Ca3BiMn4O12 in Pm by r2SCAN+U → sizes of spin moments (with spin-orbit coupling, Mn) 2.90 μB, net spin moment (with spin-orbit coupling) 12.99 μB per formula unit
CsTlAg2Br6 in R3 by r2SCAN+rVV10 → electron density of states mass 0.45 m_e, effective density of conduction states at 300 K 7.5e+18 per cm³, distance to the next conduction band 2.42 eV, hole mass 1.4 m_e, hole density of states mass 4.3 m_e, effective density of valence states at 300 K 2.2e+20 per cm³
Rb2Ca2BiAs in P4mm by r2SCAN+rVV10 → distance to the next valence band 0.00 eV
MgNiAl in Imma by r²SCAN → absorption of a small sphere in water (400 to 700 nm) 16 μm²/μm³, absorption of a small sphere in water (700 to 1350 nm) 4.9 μm²/μm³
TaFeB4 in P6/mmm by r²SCAN → net moment 0.00 μB per atom
K2SrAcO4 in P2/m by r²SCAN → nearest neighbours (Ac–O) 2.40 Å, nearest neighbours (Sr–O) 2.50 Å, nearest neighbours (K–O) 2.78 Å
Rb3K3SnI8 in R-3m by r2SCAN+rVV10 → quadrupole coupling size (K) 0.784 MHz, highest NQR line (K) 0.409 MHz, field gradient Vzz (Sn) 0.20 ×10²¹ V/m², field gradient's asymmetry (Sn) 0.00
MgNiCo5O12 in P1 by r2SCAN+U+rVV10 → elastic constant (C44) 20.4 GPa, elastic constant (C55) 20.9 GPa, elastic constant (C66) 128 GPa, elastic constant (C14) 0.0 GPa, elastic constant (C15) -4.6 GPa, elastic constant (C16) 2.2 GPa
WFeRu2 in P4/mmm by r²SCAN → states at the Fermi level per eV per atom of its element (W 5d) 0.36, states at the Fermi level per eV per atom of its element (Fe 3d) 0.67, states at the Fermi level per eV per atom of its element (Ru 4d) 0.72
Pd6Ag2Sn in C2/m by r²SCAN → interband ε2 (3 eV) 9.1, interband ε2 (5 eV) 5.3
Ti4Ta2NbMo2 in P-1 by r²SCAN → energy of formation -0.04 eV per atom
titanium sesquisulfide (Ti2S3) in R-3c by r²SCAN → nearest neighbours (Ti–S) 2.44 Å